Computed values

Formula; Space group; Case; Functional; Remark; Result
zinc blende SiGe; F-43m; defect pair of the O interstitial and the H interstitial, an ordered alloy, charge +1, atom: Ge with 1 O at 1.94 Å and 3 Si at 2.36 to 2.39 Å, 1.9 Å from the defect; r²SCAN ΔSCF; "such values missed their lab check; one k-point can split like atoms by about 0.3 eV"; "initial-state part of the Ge 2p shift (relative to the perfect crystal) 0.90 eV; final-state (screening) part of the Ge 2p shift (relative to the perfect crystal) 0.14 eV"
Si0.75Ge0.25(001)/SiO2 heterostructure with the Si0.75Ge0.25 epitaxially strained to Si; -; "Ge atom (bonded to 3 Si at 2.43 to 2.65 Å and 1 Ge at 2.46 Å; 2.0 Å from the defect's centre; 5.8 Å into the Si0.75Ge0.25 from the interface) at a Si vacancy (charge -1; spin moment 1 μB; 4.8 Å into the Si0.75Ge0.25 from the interface) in a stack"; PBEsol ΔSCF on HSE06 geometries; "atoms' shifts narrowly missed their lab check; one small model of the interface; the alloy is an ordered stand-in; not converged with the cell's size"; initial-state part of the Ge 2p shift (relative to the mean line inside the Si0.75Ge0.25 without the defect) -0.22 eV
Si0.5Ge0.5(001)/SiO2 heterostructure with the Si0.5Ge0.5 epitaxially strained to Si; -; "Ge atom (bonded to 1 B at 2.07 Å, 2 Si at 2.43 to 2.44 Å and 1 Ge at 2.44 Å; bonded to the added B; 2.0 Å into the Si0.5Ge0.5 from the interface) at a Si dangling bond (backed by two Si and one Ge, a centre of the Pb family) with B in place of the Si (charge -1; spin moment 1 μB; 1.1 Å into the Si0.5Ge0.5 from the interface) in a stack"; PBEsol ΔSCF on HSE06 geometries; "atoms' shifts narrowly missed their lab check; one small model of the interface; the alloy is an ordered stand-in"; "initial-state part of the Ge 2p shift (relative to the same atom without the defect) -0.44 eV; final-state (screening) part of the Ge 2p shift (relative to the same atom without the defect) 0.00 eV"
diamond-cubic Ge; Fd-3m; N on Ge's site next to a vacancy of Ge, at the measured lattice, charge -3, atom: Ge with 1 N at 1.95 Å and 3 Ge at 2.47 to 2.53 Å, 2.0 Å from the defect; r²SCAN ΔSCF; "such values missed their lab check; one k-point can split like atoms by about 0.3 eV"; initial-state part of the Ge 2p shift (relative to the perfect crystal) -0.12 eV